rev-vdW-DF2 run on CH on the Si/Ti-terminated (0001) surface of Ti5Si3 (remark: the program warned about an electronic state) finished: shortest bond from adsorbate C to surface Ti = 2.04 Å, shortest bond from adsorbate C to surface Si = 2.08 Å, C-H bond length within the adsorbate = 1.11 Å
HSE06 hybrid DFT run on oxygen vacancy near the a-HfO2/a-InGa3Zn2O8 interface, site with 2 Ga, 1 In and 1 Zn neighbors in amorphous InGa3Zn2O8, 1.7 Å away from interface 2 (remark: one site in one model; one charge is only metastable; the glass itself may hold the carrier; a nearby site is lower; a lower state of another sort isn't counted; not converged with the cell's size; a lower structure may be missing; this method missed its lab check; includes rebonding) finished: vertical level above valence band of amorphous InGa3Zn2O8 (charge +1 to +2) = 2.25 eV, relaxation energy after the vertical transition (charge +1 to +2) = 1.29 eV, mass-weighted displacement ΔQ between the charge states (+2/+1) = 15.5 amu^½ Å
r2SCAN with semicore states run on amorphous mixed oxide of indium, gallium and zinc in the atomic proportions 2:3:1, O atom (bonded to 2 In and 1 Ga at 1.89 to 2.13 Å), quenched sample no. 1, free of defects (remark: such values missed their lab check; a learned potential made the glass) finished: quadrupole coupling C_Q of ¹⁷O = 5.12 MHz
HSE06 on r2SCAN geometries run on amorphous In-Zn-O with In:Zn = 1:5, O atom (bonded to 1 In and 3 Zn at 2.00 to 2.08 Å), quenched sample no. 2, free of defects (remark: such values missed their lab check; a learned potential made the glass) finished: quadrupole coupling C_Q of ¹⁷O = 1.63 MHz
binary-encounter-Bethe (BEB) theory on Hartree-Fock orbitals with an ωB97M-V threshold run on gaseous CoS, name: cobalt monosulfide (remark: not checked against measurements; Hartree-Fock's electronic state may differ from DFT's) finished: electron-impact ionization rate coefficient (Maxwellian electrons, kT = 2 eV) = 4.2e-16 m³/s, electron-impact ionization rate coefficient (Maxwellian electrons, kT = 3 eV) = 2.7e-15 m³/s, electron-impact ionization rate coefficient (Maxwellian electrons, kT = 5 eV) = 1.4e-14 m³/s, electron-impact ionization rate coefficient (Maxwellian electrons, kT = 10 eV) = 5.9e-14 m³/s
transition-state theory on ωB97M-V//r2SCAN+rVV10 run on a-HfO2 with a surface OH coverage of 6.7 per nm², reaction O-H* + Hf(MeCp)2Me2 → O-Hf(MeCp)2Me* + CH4 (Hf(MeCp)2Me2 = dimethylbis(methylcyclopentadienyl)hafnium) at a full inhibitor layer of butanethiol (bound by BuSH + OH* → C4H9S* + H2O; 3.3 per nm²), less one molecule per cell,, 1.19 nm² supercell, gas pressure 10 Pa (remark: not checked against measurements; one patch of a glass that a learned potential made; with estimated vibrations) finished: log10 of the net rate per site in s⁻¹, ignoring competing reactions (150 °C) = 3.4, log10 of the net rate per site in s⁻¹, ignoring competing reactions (250 °C) = 2.3, log10 of the net rate per site in s⁻¹, ignoring competing reactions (350 °C) = 1.5
LC-ωPBE-D3(BJ)/SMD//B3LYP-D4 with no outer waters run on [NbOF2(OH)(H2O)2](aq) + HF(aq) = [NbOF3(H2O)2](aq) + H2O (remark: not checked against measurements, and ωB97M-V/SMD's mean absolute error on binding constants is 8.1 log units) finished: log10 of the equilibrium constant at 25 °C = 7.6
DFT (PBEsol) run on Ir (iridium) (Fm-3m), copper atoms randomly occupying iridium lattice sites, c = 2.9/100 per lattice site finished: root-mean-square displacement of the atoms from their lattice sites = 0.01 Å, largest principal strain against the perfect crystal at equal volume (in any cell, uncertain by up to 2 points) = 0.1 %